First-principles data

HSE06 ΔSCF on r2SCAN+rVV10 geometries gives a surface Ge atom (bonded to 3 Si, and to In of the adsorbate; 0.3 Å below the adsorbate-free surface's top heavy atom) beside reacted InMe3 (split into CH3In (on Ge and Si), CH3 (on Ge) and CH3 (on Si)) on clean Si0.5Ge0.5(100)-p(2×2) with buckled dimers (at a coverage of 0.82/nm²) (remark: its lab check passed, but had no case like this; one random arrangement of the alloy; a 3p hole stands in for the 3d one; other products may be lower) a core-level Ge 3d5/2 binding energy (from the vacuum level of the adsorbate-free surface, calibrated to one measured line) of 33.68 eV and a core-level Ge 3d5/2 binding-energy shift (relative to the substrate's own line) of -0.26 eV.

r2SCAN ΔSCF on r2SCAN+rVV10 geometries predicts that a surface Ge atom (bonded to 3 Ge, and to O of the adsorbate; 0.7 Å below the adsorbate-free surface's top heavy atom) beside intact adsorbed H2O on bare Ge(100) in the p(2×2) buckled-dimer reconstruction (at a coverage of 0.78/nm²) (remark: a 3p hole stands in for the 3d one) has a core-level Ge 3d5/2 binding energy (from the vacuum level of the adsorbate-free surface, calibrated to one measured line) of 34.29 eV, a core-level Ge 3d5/2 binding-energy shift (relative to the substrate's own line) of 0.49 eV, an initial-state part of the Ge 3d5/2 shift (relative to the substrate's own line) of 0.41 eV and a final-state (screening) part of the Ge 3d5/2 shift (relative to the substrate's own line) of 0.08 eV.